When splitting of chemisorbed HF into fluorine and hydrogen adatoms on Ru(0001) pre-covered by fluorine at 9.8 atoms/nm² (cell cross-section 1.02 nm^2) is calculated with rev-vdW-DF2 (remark: this method missed its lab check on clean surfaces' barriers; the barrier may be too high, as the path starts above the reactants' lowest state; the layer rearranges into a higher form than its reference, and a lower one may exist; it binds differently on the clean surface), the energy of the transition state less that on the clean surface, both relative to the gas is 0.75 eV.